Task: estimate the DFT (PBEsol) result for Cu3InO6Y2 [C2/m].
Answer: mean nearest-neighbour (NN) distance of yttrium for a coordination number of 6 2.267 angstrom and mean nearest-neighbour (NN) distance of indium for a coordination number of 6 2.200 angstrom

Q: What does DFT (PBEsol) give for N4NbO4Ta3 [Cm]?
A: The calculated electronic band gap is 2.0 eV.

Q: What does DFT (PBEsol) give for the Pb_Br (q = 0) defect in BrClF2Pb2 [P4mm] (24-atom cell)?
A: The net spin magnetic moment per cell is 1 μB and the highest spin moment of any atom is 0.177 μB.

Q: What does DFT (PBE) give for the Vac_P (q = 0) defect in Al3As2P [P3m1] (54-atom cell, from the pure elements) (remark: doubtful)?
A: The formation enthalpy is 4.1 eV.

Task: estimate the DFT (PBE) result for the (10-11) surface of lonsdaleite (C) (8.7 Å film, hydrogen-capped).
Answer: ionization potential 3.3 eV

Task: estimate the DFT (PBE) result for the (100) surface of AlAsGa2Sb2 [Imm2] (4.3 Å film).
Answer: mean nearest-neighbour distance 2.548 angstrom, distance between the top and bottom atomic planes of the slab 3.730 angstrom and shortest interatomic distance d_min 2.418 angstrom

Q: What does DFT (r2SCAN) give for the (11-20) surface of Ga2SbBi [R3m] (11.2 Å film)?
A: The electron affinity (EA) is 4.1 eV.

Task: estimate the DFT (PBE) result for Fe2PdPt [P4/mmm].
Answer: formation energy per atom -0.1 eV atom⁻¹

Task: estimate the PBE+D4 result for a sheet of Bi2Sb2Se3S3 [Cm] (1 layer).
Answer: calculated electronic band gap 0.8 eV

Q: What does rVV10 give for a two-dimensional (2D) nanosheet of Bi2GeTe4 [R3m] (1 layer)?
A: The formation energy per atom is -0.1 eV atom⁻¹.

Task: estimate the DFT (PBE) result for the (100) surface of Ni2GeSi [Pmn21] (10.1 Å film).
Answer: E_vac − EF 4.8 eV

Task: estimate the DFT (PBE) result for P substituting for Si (site 4 of 9) in GeSi9 [R3m] (1 in 27).
Answer: energy of substitution 0.4 eV

Q: What does LDA (VWN) give for the (110) surface of Ag2CdMg [Fm-3m] (9.3 Å film) (remark: doubtful: it includes the strain energy of another functional's geometry)?
A: The surface energy σ is 1.1 J m⁻².

Task: estimate the DFT-LDA result for the (100) surface of AlInP2 [P-4m2] (18.0 Å film) (remark: doubtful: it includes the strain energy of another functional's geometry).
Answer: surface energy σ 0.9 J m⁻²

Task: estimate the DFT (PBEsol) result for the (010) surface of Mo2Ta2W [Fmmm] (9.1 Å film).
Answer: E_vac − EF 4.8 eV

Q: What does r2SCAN+rVV10 give for C5Hf6N [C2/m]?
A: The density of states within about 0.4 eV of the Fermi energy is 0.127 states/eV per atom.

Q: What does mBJ give for Mg8S3Se4Te [R-3m]?
A: The electron effective mass is 0.33 mₑ.

Task: estimate the DFT (PBEsol) result for the (110) surface of CoFe2Ni [P4/mmm] (6.1 Å film).
Answer: E_vac − EF 5.0 eV

Q: What does RPBE+D3 give for N substituting for O in CsO [Immm] (1 in 16)?
A: The net spin magnetic moment per cell is 1 μB and the highest spin moment of any atom is 0.437 μB.

Q: What does DFT (PBE) give for HNi2 [R-3m]?
A: The total magnetic moment per atom is 0.1 μB per atom.

Q: What does PBE+D3(BJ) give for AsSSbTe2 [C2/m]?
A: The mean nearest-neighbour (NN) distance of arsenic for a coordination number of 6 is 2.870 angstrom.

Task: estimate the PET-OMAD-S (machine-learned potential) result for the (11-20) surface of MoP [P-6m2] (9.7 Å film).
Answer: surface energy σ 2.5 J m⁻²

Task: estimate the HSEsol result for a two-dimensional (2D) nanosheet of S4VZr.
Answer: highest spin moment of any atom 1.100 μB

Q: What does DFT (PBE) give for the (11-20) surface of BInP2 [P3m1] (5.5 Å film)?
A: The mean nearest-neighbour distance is 2.096 angstrom, the distance between the top and bottom atomic planes of the slab is 4.326 angstrom and the shortest interatomic distance d_min is 1.906 angstrom.

Task: estimate the MACE-MPA-0 (machine-learned potential) result for Pb3Se4Sn [Pm-3m] (remark: doubtful: the cell and its end members may not have kept one structure).
Answer: formation energy referenced to the Fm-3m phases of PbSe and SnSe 4.227 meV atom⁻¹

Task: estimate the DFT (PBEsol) result for CdTe5Zn4 [R3m].
Answer: reciprocal of the direction-averaged inverse hole effective mass 0.219 mₑ

Q: What does DFT (PBE) give for the (0001) surface of corundum-type In2O3 [R-3c] (9.7 Å film)?
A: The ionization potential is 6.5 eV.
In experiments on In2O3 (Ia-3), the ionisation energy is 8.15 eV.

Task: estimate the rev-vdW-DF2 result for Hf3S4Se2 [C2/m] (remark: doubtful).
Answer: electron effective mass 0.51 mₑ

Task: estimate the DFT (PBE) result for the (010) surface of AlAs2In2P [Cm] (4.2 Å film).
Answer: surface energy σ 0.5 J m⁻²

Task: estimate the DFT-LDA result for the (100) surface of AlBrN2Sn [I-4m2] (5.5 Å film) (remark: doubtful: it includes the strain energy of another functional's geometry).
Answer: surface energy σ 1.1 J m⁻²

Q: What does DFT (PBE) give for the Vac_N (q = 0) defect (site 3 of 3) in Al2Ga2N3P [Cm] (32-atom cell)?
A: The mean outward displacement of first-shell atoms from the defect site is 0.001 angstrom and the largest displacement of a host atom is 0.202 angstrom.

Q: What does DFT (PBE) give for TiNbGe2 [Cmmm]?
A: The density of states within about 0.2 eV of the Fermi energy is 0.527 states/eV per atom and the average band velocity magnitude at EF is 4.196 10⁵ m/s.